Calculated properties

r2SCAN+rVV10 predicts that Hg2Au (20-21) in P63/mmc (remark: perhaps lowered by a distortion) has a surface energy of 0.41 J/m2. r²SCAN gives Rb2NaNbF6 in P21/c a volume of 16.2 Å³/atom. band alignment in G0W0 (on r2SCAN's bands) gives Ga2O3 (0001) in R-3m (remark: the crystal distorts in a learned potential) an ionisation energy by G0W0 of 9.71 eV and an electron affinity by G0W0 at the most stable face of 4.81 eV. In the lab, Ga2O3 (C2/m) shows an electron affinity of 4 eV (approximate). r²SCAN gives Al3Ti4Si5 in Amm2 a density of 3.89 g/cm³, an energy above competing phases of 41 meV/atom, a cohesive energy of 4.92 eV/atom and a states at Fermi level of 0.49 per eV per atom. r²SCAN gives Tl2Hg2Zr5C2N2 in P-3m1 a formation energy of -0.98 eV/atom. r²SCAN gives PbBa4O6 in R-3c a density of 6.89 g/cm³, an energy above competing phases of 1 meV/atom and a cohesive energy of 4.96 eV/atom. r²SCAN gives TaInSe2 (0001) in P-6m2 (remark: on the In side of (0001), nearest to In) an energy of CO2's fragments side by side in r2SCAN of 0.48 eV. HSE06 predicts that PdCaO3 in Pnma has a calculated least direct gap of 1.70 eV and a calculated band gap with spin-orbit coupling of 1.56 eV. r²SCAN predicts that Mg7La4Ge6 (1 0 0) in C2/m (another cut of the same face) has a work function of 2.31 eV. HSE06 predicts that LiAlMo2N4 in Pnnm has a calculated band gap of 1.23 eV. HSE06+D3 gives GaInSeS2 in R-3m a calculated least direct gap of 2.06 eV, a calculated band gap with spin-orbit coupling of 2.02 eV, a density of 4.79 g/cm³ and an energy above competing phases of 21 meV/atom. r2SCAN+rVV10 predicts that InKSe in Cmcm has a volume of 30.8 Å³/atom. HSE06 gives modified spinel Mg2SiO4 a calculated band gap of 6.66 eV. Measurements on Mg2SiO4 (forsterite, Pnma) find an optical gap of 7.5 eV (single crystal, onset of absorption, possibly excitonic, band gap may be higher, optical transmission). r2SCAN+rVV10 predicts that SnTe in Ama2 has a shear modulus of 15 GPa and a Young's modulus of 37 GPa. Experimentally, SnTe (Fm-3m) has a shear modulus of 19.7 GPa (ultrasonic pulse echo) and a Young's modulus of 51.2 GPa (ultrasonic pulse echo). r2SCAN+rVV10 predicts that BaLiTeI in P-3m1 has a density-of-states mass of the electrons of 2.01 mₑ, a density-of-states mass of the holes of 3.21 mₑ, an electrons' least distance to the next band, among the states near their edge of 0.06 eV, an electron mass in the lightest direction of 0.46 mₑ, an electron mass in the heaviest direction of 4.59 mₑ and a distance from the electrons' edge to the other spin's of 0.00 eV. r2SCAN+rVV10 predicts that RuNdSi in P4/nmm (remark: 4f moments left out) has a net magnetic moment of 0.00 μB/atom. r²SCAN gives GaMn2MgSiTe6 in P31c a bulk modulus of 40 GPa. r²SCAN predicts that CdCu2GeTe2S2 (1 0 0) in C2 (another cut of the same face) (remark: may be polar) has a surface energy of 0.77 J/m2. r²SCAN predicts that Hf2Ga7NaN10 in P3m1 has a density of 7.08 g/cm³ and a cohesive energy of 5.00 eV/atom. r²SCAN predicts that Al6Ga5Mg2Li11O24 in P1 has a shear modulus of 55 GPa and a Young's modulus of 139 GPa. r2SCAN+rVV10 predicts that ZnMgTe2 in P-4m2 has a formation energy of -0.76 eV/atom. r2SCAN+rVV10 predicts that ZnMg3Sb2N6 (1 0 0) in P21 has a surface energy of 1.66 J/m2. r²SCAN predicts that SnHoGe (0 2 1) in Cmcm has a surface energy of 0.93 J/m2. the study of a defect (r2SCAN, against HSE06's band edges) predicts that H at an interstitial site in K3SbO in P1 has a defect's formation energy in mid-gap, under the growth that favours it of 0.77 eV. r²SCAN predicts that Mo3Nb4Rb4O14 in P-6 has a density of 5.67 g/cm³, an energy above competing phases of 30 meV/atom and a cohesive energy of 5.80 eV/atom. r2SCAN+U gives Al5Cu5GeO12 in Pm a density of 5.11 g/cm³ and an energy above competing phases of 28 meV/atom. r²SCAN gives Ag3Ga2As3O12 in Ia-3d a calculated band gap of 1.18 eV. r²SCAN gives Ga6Pt6IrNa4 in Im-3m a formation energy of -0.53 eV/atom. r2SCAN+rVV10 predicts that AlSiTe in R-3m has a density of 3.73 g/cm³, an energy above competing phases of 2 meV/atom and a cohesive energy of 3.98 eV/atom. r2SCAN+U predicts that RhFe3Zn2O8 in Cm has a free energy of adsorbed OH of -0.23 eV, an overpotential of oxygen evolution of 0.57 V and a free energy of the step from OH to O of 1.57 eV. r2SCAN+U+rVV10 predicts that V2MnF12 in P21 (remark: the magnetic order is undecided) has a largest atomic moment of 4.17 μB, a magnetisation of 0.32 T and a lead of parallel spins over the best other order of 0.0 meV per magnetic atom. r2SCAN+rVV10 gives the (110) surface of ScZrRh2SbTe in P-4m2 a surface energy of 1.71 J/m2.